compound & space group & case & method & remark & result \\
\hline
hafnium zirconium oxide (HfZrO$_4$) & Cmmm, orthorhombic & point defect H$_{i}$ & DD-RSH-CAM & a lower state may be missing; the carriers may be the host's own; a further charge may be stable; this method missed its lab check & most positive stable charge 1 e; minimum stable charge q$_{min}$ -1 e \\
zinc-blende GeSi & F-43m, cubic & point defect B$_{Si}$ & r²SCAN with HSE06 band edges & this method missed its lab check & most positive stable charge 0.00 e; minimum stable charge q$_{min}$ -1 e \\
periclase (MgO) & - & point defect B$_{Mg}$ & r²SCAN with HSE06 band edges & this method missed its lab check & most positive stable charge 1 e; minimum stable charge q$_{min}$ -1 e \\
yttrium aluminum nitride (YAl$_3$N$_4$) & Cm, monoclinic & point defect Mg$_{i}$, alloy with ordered site occupancies & r²SCAN with HSE06 band edges & a lower state may be missing; a further charge may be stable & most positive stable charge 2 e; minimum stable charge q$_{min}$ 0.00 e \\
rutile MgF$_2$ & - & point defect Sc$_{Mg}$ & hybrid DFT (HSE06) & this method missed its lab check & most positive stable charge 1 e; minimum stable charge q$_{min}$ 0.00 e \\
cubic CeO$_2$ & - & point defect Ti$_{Ce}$ & DD-RSH-CAM & this method missed its lab check & most positive stable charge 4 e; minimum stable charge q$_{min}$ 0.00 e \\
Ta3N5 & Cmcm & interstitial Zn & r²SCAN with HSE06 band edges & a further charge may be stable; a lower state may be missing & most positive stable charge 2 e; minimum stable charge q$_{min}$ 0.00 e \\
alpha-GeTe & R3m, rhombohedral & point defect Sn$_{Te}$ & DD-RSH-CAM & this method missed its lab check & most positive stable charge 0.00 e; minimum stable charge q$_{min}$ -2 e \\
ferroelectric LiTaO3 & R3c & Hf on Li's site & r²SCAN with HSE06 band edges & a further charge may be stable & most positive stable charge 3 e; minimum stable charge q$_{min}$ 2 e \\
Si$_2$ON$_2$ & Cmc2$_1$, orthorhombic & point defect K$_{Si}$ & hybrid DFT (HSE06) & - & most positive stable charge 2 e; minimum stable charge q$_{min}$ -3 e \\
cubic InP & F-43m, cubic & point defect Si$_{In}$ & DD-RSH-CAM & this method missed its lab check & most positive stable charge 1 e; minimum stable charge q$_{min}$ 0.00 e \\
wurtzite ZnO & - & point defect H$_{i}$ & r²SCAN with HSE06 band edges & - & most positive stable charge 1 e; minimum stable charge q$_{min}$ 0.00 e \\
wurtzite InN & P63mc & S on N's site & r²SCAN with HSE06 band edges & a further charge may be stable; this method missed its lab check & most positive stable charge 1 e; minimum stable charge q$_{min}$ 0.00 e \\
monoclinic Ga$_2$O$_3$ & - & point defect Cr$_{Ga}$, 4i Wyckoff site, 6 O neighbours, mean distance 2.00 Å & DD-RSH-CAM & the carriers may be the host's own; a charge may not be stable; this method missed its lab check & most positive stable charge 3 e \\
wurtzite GaN & P6$_3$mc, hexagonal & point defect Cu$_{Ga}$ & hybrid DFT (HSE06) & this method missed its lab check & most positive stable charge 1 e; minimum stable charge q$_{min}$ -2 e \\
diamond-cubic Ge & Fd-3m, cubic & point defect Re$_{Ge}$ & hybrid DFT (HSE06) & a further charge may be stable; this method missed its lab check & most positive stable charge 0.00 e; minimum stable charge q$_{min}$ -1 e \\
zinc-blende AlSb & - & point defect C$_{Al}$ & DD-RSH-CAM & this method missed its lab check & most positive stable charge 1 e; minimum stable charge q$_{min}$ -1 e \\
orthorhombic Sb$_2$Se$_3$ & - & point defect Ge$_{Sb}$, Wyckoff position 4c, coordinated by 6 Se at an average distance of 2.95 Å & DD-RSH-CAM & a further charge may be stable; this method missed its lab check & most positive stable charge 3 e; minimum stable charge q$_{min}$ -1 e \\
wurtzite CdS & - & point defect Zr$_{Cd}$ & DD-RSH-CAM & a further charge may be stable & most positive stable charge 2 e; minimum stable charge q$_{min}$ 0.00 e \\
3C-SiC & F-43m & interstitial Na & r²SCAN with HSE06 band edges & a lower state may be missing & most positive stable charge 1 e; minimum stable charge q$_{min}$ 0.00 e \\
indium aluminum nitride (InAl$_7$N$_8$) & Cm, monoclinic & point defect C$_{i}$, alloy with ordered site occupancies & hybrid DFT (HSE06) & a lower state may be missing; this method missed its lab check & most positive stable charge 4 e; minimum stable charge q$_{min}$ -2 e \\
anatase TiO$_2$ & - & point defect S$_{O}$ & DD-RSH-CAM & a further charge may be stable & most positive stable charge 6 e; minimum stable charge q$_{min}$ 0.00 e \\
HfO2 & P42/nmc & Bi on Hf's site & DD-RSH-CAM & this method missed its lab check & most positive stable charge 1 e; minimum stable charge q$_{min}$ -1 e \\
galena (PbS) & Fm-3m & Sn on Pb's site & DD-RSH-CAM & a charge may not be stable; this method missed its lab check & most positive stable charge 2 e; minimum stable charge q$_{min}$ 0.00 e \\